Simulation summary

HISS gives C_Si near the interface of SiO2 on polar 4H-SiC faces, structure model 3 (5.1 Å from the Si-face 4H-SiC (0001) interface (interface 1) into the amorphous SiO2, bonded to 4 O) (remark: one site in one model; the same calculation in HSE06 missed its lab check) a (0/-1) charge transition level above the VBM of 4H-SiC of 3.62 eV.

r2SCAN ΔSCF on r2SCAN+rVV10 geometries gives a C atom (bonded to N and 3 C; one of 2 alike) of intact adsorbed SiH2(NHtBu)2 on HfO2(-111) (monoclinic, fluorinated, F coverage 18.3 nm⁻²) (adsorbed at an areal density of 0.76/nm²) (remark: its lab check passed, but had no case like this; the surface is metastable, as it has a lower form; a bond of the surface opens) a binding energy E_b of the carbon 1s level with respect to the vacuum level of the surface without adsorbates (calibrated to one measured line) of 291.42 eV.

PBE0-D3(BJ) on r2SCAN+rVV10 geometries gives the reaction Si-C + HCl → Si-Cl + H-C of one molecule with one Si-C bond in H-free amorphous silicon oxycarbide with 9 at.% C (Si42C10O64 model) (lowest of all such bonds tested) (remark: barely checked against measurements; the glass is a bond-switching model; probably about 0.2 eV too low, to judge by coupled cluster on molecules) a transition state energy E_TS (referenced to the free gas and pristine glass) of 1.20 eV.

harmonic transition-state theory on RPBE//rev-vdW-DF2 gives the reaction Ru(acac)2(CO)2* → Ru(CH3C(O)CHC(CH2)O)(acac)(CO)2* + H* on Ru(10-15) precovered with 5.9 CO per nm² (1.69 nm² cell, acac: acetylacetonate) (remark: any barrier to entering the layer is left out; may be too fast, as any rise to the separated fragments isn't counted) a common logarithm of the reaction probability per surface collision from the gas phase at 300 °C, layer blocking not included of -38.2.

r2SCAN+rVV10 on rev-vdW-DF2 geometries gives an ordered monolayer of the silanetriol C4H12O3Si (O-H* + R-Si(OH)3 → O-Si(OH)2R* + H2O, R = butyl) on 4H-SiC(0001), with one OH on each top Si atom (4.88 molecules per nm², 2 per cell) (remark: not checked against measurements; on the hexagonally stacked one of this polytype's two terraces; the silanes aren't cross-linked) a monolayer formation energy per molecule from the uncoated substrate and the vapor (negative values favorable) of -0.18 eV.

ωB97M-V//ωB97X-D3(BJ) gives the gas-phase ligand exchange B(CH2CH3)2(CH3) + Zn(C2H5)2 → B(CH2CH3)3 + Zn(C2H5)(CH3) (remark: not checked against measurements) a H(TS) − ΣH(isolated starting reactants) at 298 K for step 2 of 2 on the singlet path of 3.6 kJ mol⁻¹.

PBE0-D4//rev-vdW-DF2 predicts that solid Al2(C5H10N)2(Me)4 (C5H10N has SMILES [NH-]C1CCCC1) (molecular crystal, space group P41212, 4 formula units per primitive cell) (remark: the same calculation in rev-vdW-DF2 missed its lab check on differences between like compounds; melting and decomposition are ignored; this method overstates metal-organics' vapor pressures, on average over tenfold) has a log10 vapour pressure (Pa) at 25 °C of -0.5, a log10 vapour pressure (Pa) at 100 °C of 3.2, a log10 vapour pressure (Pa) at 150 °C of 4.9, a log10 vapour pressure (Pa) at 200 °C of 6.2 and a sublimation temperature at 1 Torr vapor pressure of 348 K.

HSE06 predicts that Mn incorporated on the Ga sublattice in monoclinic gallium oxide (charge -1, spin 5/2, on the Ga site with 6 O at a mean 2.00 Å, about Cs symmetry, nucleus: Ga with 4 O at 1.84 Å, 3.49 Å from the atom with the most spin, mean of 2 alike) (remark: the isotropic part lacks core polarization) has a ⁶⁹Ga isotropic hyperfine coupling of 3.41 MHz and a ⁶⁹Ga anisotropic hyperfine parameter b (A∥ = a + 2b) of 0.39 MHz.